Calculations on the reaction HCO* → CO* + H* on Al-terminated NiAl(100) with rev-vdW-DF2 yield a carbon-hydrogen distance in the activated complex (bond being broken) of 1.84 angstrom, a magnitude of the TS imaginary frequency with the slab atoms held fixed of 775 cm^-1, a net adsorbate charge at the transition state from Bader analysis of -2.64 e and a ΔE_ZPE‡ for the forward reaction of -0.16 eV.

With rev-vdW-DF2, we obtain for the reaction MoH2(EtCp)2* → MoH2(cyclo[C(CH2CH2)CHCHCHCH])(EtCp)* + H* on Mo(110) precovered with 9.1 CO per nm² (1.75 nm² cell) (remark: the barrier may be far too high, as the path may not begin at the reactant's lowest pose) a carbon-hydrogen distance in the activated complex (bond being broken) of 1.64 angstrom, a magnitude of the TS imaginary frequency with the slab atoms held fixed of 732 cm^-1, a net adsorbate charge at the transition state from Bader analysis of -0.50 e and a ΔE_ZPE‡ for the forward reaction of -0.07 eV.

With rev-vdW-DF2, we obtain for CH₃CH₂OH* dissociation to CH₂CH₂OH* and H* on the Rh(111) surface at a Cp precoverage of 1.9 nm⁻² (1.57 nm² cell) a carbon-hydrogen distance in the activated complex (bond being broken) of 1.49 angstrom, a magnitude of the TS imaginary frequency with the slab atoms held fixed of 919 cm^-1, a net adsorbate charge at the transition state from Bader analysis of -0.06 e and a ΔE_ZPE‡ for the forward reaction of -0.15 eV.

Calculations on the reaction Ti(N(CH3)2)2Cl2* → Ti(CH3NCH2)(N(CH3)2)Cl2* + H* on Si-terminated C54-TiSi2(111) precovered with 13.9 H per nm² (1.36 nm² cell) with rev-vdW-DF2 (remark: the surface itself rearranges; may include a further rebuilding of the surface) yield a carbon-hydrogen distance in the activated complex (bond being broken) of 1.99 angstrom, a magnitude of the TS imaginary frequency with the slab atoms held fixed of 97 cm^-1, a net adsorbate charge at the transition state from Bader analysis of -0.33 e and a ΔE_ZPE‡ for the forward reaction of -0.15 eV.

Calculations on the reaction CH3CH2I* → CH3CHI* + H* on Ir(111) precovered with 1.9 (Cp) per nm² (1.61 nm² cell) with rev-vdW-DF2 (remark: the layer has a lower arrangement that the search missed; further bonds break past the saddle) yield a carbon-hydrogen distance in the activated complex (bond being broken) of 1.27 angstrom, a magnitude of the TS imaginary frequency with the slab atoms held fixed of 329 cm^-1, a net adsorbate charge at the transition state from Bader analysis of 0.13 e and a ΔE_ZPE‡ for the forward reaction of -0.10 eV.

Calculations on the reaction Ni(CH2CHCH2)(Cp)* → Ni(cyclo[CCHCHCHCH])(CH2CHCH2)* + H* on Ni/Si-terminated NiSi(111) precovered with 2.6 H per nm² (1.16 nm² cell) with rev-vdW-DF2 (remark: the layer rearranges into a higher form than its reference, and a lower one may exist) yield a carbon-hydrogen distance in the activated complex (bond being broken) of 1.42 angstrom, a magnitude of the TS imaginary frequency with the slab atoms held fixed of 858 cm^-1, a net adsorbate charge at the transition state from Bader analysis of -0.50 e and a ΔE_ZPE‡ for the forward reaction of -0.19 eV.

Calculations on the reaction Ru(EtCp)(dmpd)* → Ru(CH3C(CH)CHC(CH2)CH3)(EtCp)* + H* on Ru(10-15) precovered with 5.9 O per nm² (1.69 nm² cell, dmpd: 2,4-dimethylpentadienyl) with rev-vdW-DF2 (remark: the layer rearranges into a higher form than its reference, and a lower one may exist; the search may have missed a lower arrangement of the layer) yield a carbon-hydrogen distance in the activated complex (bond being broken) of 1.61 angstrom, a magnitude of the TS imaginary frequency with the slab atoms held fixed of 761 cm^-1, a net adsorbate charge at the transition state from Bader analysis of 0.22 e and a ΔE_ZPE‡ for the forward reaction of -0.11 eV.

Calculations on the reaction Cu(hfac)2* → Cu(CF3C(O)CC(CF3)O)(hfac)* + H* on Al-terminated θ-CuAl2(001) precovered with 1.6 CH3CH(CH2)CH3 per nm² (1.83 nm² cell, hfac: hexafluoroacetylacetonate) with rev-vdW-DF2 (remark: the layer has a lower arrangement that the search missed; the surface itself rearranges; the layer rearranges into a lower form than its reference) yield a carbon-hydrogen distance in the activated complex (bond being broken) of 1.81 angstrom, a magnitude of the TS imaginary frequency with the slab atoms held fixed of 1309 cm^-1, a net adsorbate charge at the transition state from Bader analysis of -6.15 e and a ΔE_ZPE‡ for the forward reaction of -0.23 eV.

With rev-vdW-DF2, we obtain for the reaction CoCp(CO)2* → Co(cyclo[CCHCHCHCH])(CO)2* + H* on Si-terminated CoSi2(111) precovered with 6.1 I per nm² (1.49 nm² cell) (remark: the layer rearranges into a higher form than its reference, and a lower one may exist; the search may have missed a lower arrangement of the layer) a carbon-hydrogen distance in the activated complex (bond being broken) of 1.24 angstrom, a magnitude of the TS imaginary frequency with the slab atoms held fixed of 217 cm^-1, a net adsorbate charge at the transition state from Bader analysis of -0.44 e and a ΔE_ZPE‡ for the forward reaction of -0.16 eV.

With rev-vdW-DF2, we obtain for the decomposition of surface-bound Ni(CH₂CHCH₂)₂ to surface-bound Ni(CH₂CHCH₂)(CH₂CCH₂) and H on Si-terminated NiSi₂(111) bearing an H precoverage of 7.8 per nm² (1.15 nm² cell) (remark: the layer rearranges into a higher form than its reference, and a lower one may exist; the barrier may be too low, as DFT didn't follow the whole path) a carbon-hydrogen distance in the activated complex (bond being broken) of 1.74 angstrom, a magnitude of the TS imaginary frequency with the slab atoms held fixed of 763 cm^-1, a net adsorbate charge at the transition state from Bader analysis of -1.38 e and a ΔE_ZPE‡ for the forward reaction of -0.17 eV.

Calculations on HCN(a) → CN(a) + H(a) on RuAl(110)-Al/Ru with rev-vdW-DF2 yield a carbon-hydrogen distance in the activated complex (bond being broken) of 1.40 angstrom, a magnitude of the TS imaginary frequency with the slab atoms held fixed of 602 cm^-1, a net adsorbate charge at the transition state from Bader analysis of -0.99 e and a ΔE_ZPE‡ for the forward reaction of -0.16 eV.

Calculations on decomposition of C₂H₂* to CHC* + H* on Ru/Si-terminated RuSi(110) in the CsCl structure type, preloaded with 14.4 Si/nm² (0.97 nm² cell) with rev-vdW-DF2 (remark: the barrier may be too high, as the path starts above the reactants' lowest state; the surface itself rearranges; the barrier may be too low, as DFT didn't follow the whole path) yield a carbon-hydrogen distance in the activated complex (bond being broken) of 1.56 angstrom, a magnitude of the TS imaginary frequency with the slab atoms held fixed of 815 cm^-1, a net adsorbate charge at the transition state from Bader analysis of -2.75 e and a ΔE_ZPE‡ for the forward reaction of -0.16 eV.

With rev-vdW-DF2, we obtain for the reaction cyclo[CH2CHCHCHCHCH]* → C6H6* + H* on Si/Ti-terminated Ti5Si3(0001) (remark: the program warned about an electronic state) a carbon-hydrogen distance in the activated complex (bond being broken) of 1.75 angstrom, a magnitude of the TS imaginary frequency with the slab atoms held fixed of 702 cm^-1 and a ΔE_ZPE‡ for the forward reaction of -0.17 eV.

With rev-vdW-DF2, we obtain for the reaction Ni(EtCp)* → Ni(cyclo[C(CHCH3)CHCHCHCH])* + H* on Al-terminated Ni2Al3(10-11) a carbon-hydrogen distance in the activated complex (bond being broken) of 1.85 angstrom, a magnitude of the TS imaginary frequency with the slab atoms held fixed of 393 cm^-1, a net adsorbate charge at the transition state from Bader analysis of -2.39 e and a ΔE_ZPE‡ for the forward reaction of -0.21 eV.

Calculations on the reaction hfac* → CF3C(O)CC(CF3)O* + H* on Al/Cu-terminated η2-CuAl(001) (axes b < c < a) (hfac: hexafluoroacetylacetonate) with rev-vdW-DF2 (remark: a much lower path may exist) yield a carbon-hydrogen distance in the activated complex (bond being broken) of 1.56 angstrom, a magnitude of the TS imaginary frequency with the slab atoms held fixed of 1170 cm^-1, a net adsorbate charge at the transition state from Bader analysis of -2.01 e and a ΔE_ZPE‡ for the forward reaction of -0.20 eV.

With rev-vdW-DF2, we obtain for cyclo[CH₂CH₂CHCHCH]* → CpH* + H* on Si-terminated Mo₅Si₃(110) a carbon-hydrogen distance in the activated complex (bond being broken) of 1.53 angstrom, a magnitude of the TS imaginary frequency with the slab atoms held fixed of 782 cm^-1, a net adsorbate charge at the transition state from Bader analysis of -1.52 e and a ΔE_ZPE‡ for the forward reaction of -0.14 eV.